Calculated properties

We ran LAK on substitutional O_N in a TiN(111)/o-Hf$_{0.5}$Zr$_{0.5}$O$_2$/TiN(111) stack (1.2 Å inside the electrode from interface 1, at a site bonded to 6 Ti, 6.3×10¹³ per cm²) (remark: one site in one model; the oxide holds a little charge at the Fermi level; only its sign was checked against measurements) and found that its ΔΦ$_e$, positive for increasing effective work function is 0.01 eV.
When an oxygen vacancy in a stack of (010)-oriented monoclinic HfO$_2$ between two Pt(111) electrodes (2.1 Å from the electrode's outer plane at interface 2, at a site bonded to 3 Hf + 1 Pt, 9.4×10¹³ per cm²) is calculated with LAK (remark: one site in one model; run without spin; only its sign was checked against measurements), the ΔΦ$_e$, positive for increasing effective work function is -0.34 eV.
When O vacancy in monoclinic HfO$_2$(010) stack with TiN(001) electrodes and 3.7 extra O per nm² (2.0 Å from the electrode's outer plane at interface 1, at a site bonded to 2 Hf + 1 Ti, 9.4×10¹³ per cm²) is calculated with LAK (remark: one site in one model; only metastable here; includes a wider rearrangement of the stack; only its sign was checked against measurements), the ΔΦ$_e$, positive for increasing effective work function is -0.34 eV.
When oxygen interstitial in an amorphous Ta$_2$O$_5$ capacitor stack with TiN(001) electrodes and 5.2 additional O atoms per nm² (1.8 Å from the electrode's outer plane at interface 2, 8.6×10¹³ per cm²) is calculated with DFT-r2SCAN (remark: one site in one model; includes another atom's leaving its site; only its sign was checked against measurements), the ΔΦ$_e$, positive for increasing effective work function is -0.16 eV.
When oxygen interstitial in an amorphous Al$_2$O$_3$ capacitor stack with TiN(001) electrodes and 5.2 additional O atoms per nm² (3.2 Å inside the electrode from interface 1, 8.6×10¹³ per cm²) is calculated with DFT-r2SCAN (remark: one site in one model; only its sign was checked against measurements), the ΔΦ$_e$, positive for increasing effective work function is -0.06 eV.
When an N vacancy in an O-enriched stack of amorphous ZrO$_2$ between TiN(001) electrodes, 5.2 extra O per nm² (4.3 Å inside the electrode from interface 1, at a site bonded to 6 Ti, 8.6×10¹³ per cm²) is calculated with DFT-r2SCAN (remark: one site in one model; only its sign was checked against measurements), the ΔΦ$_e$, positive for increasing effective work function is 0.02 eV.
We ran DFT-r2SCAN on interstitial O in a stack of amorphous HfO2 between W(110) electrodes with 6.2 more O per nm² (1.4 Å from the electrode's outer plane at interface 2, 8.8×10¹³ per cm²) (remark: one site in one model; only its sign was checked against measurements) and found that its ΔΦ$_e$, positive for increasing effective work function is 0.02 eV.
We ran LAK on V_N in a TaN(001)/m-HfO$_2$(001)/TaN(001) stack (4.2 Å inside the electrode from interface 1, at a site bonded to 6 Ta, 7.5×10¹³ per cm²) (remark: one site in one model; only its sign was checked against measurements) and found that its ΔΦ$_e$, positive for increasing effective work function is -0.02 eV.